Simulation summary

When an isolated neutral Ga–Sn atom pair (lowest state found, referenced to the free atoms) is calculated with scalar-relativistic ωB97M-V (remark: not checked against measurements), the interaction energy (1.3 Å apart) is 43.58 eV, the interaction energy (1.4 Å apart) is 28.16 eV, the interaction energy (1.5 Å apart) is 18.18 eV, the interaction energy (1.6 Å apart) is 11.59 eV, the interaction energy (1.8 Å apart) is 4.229 eV and the interaction energy (2 Å apart) is 0.940 eV.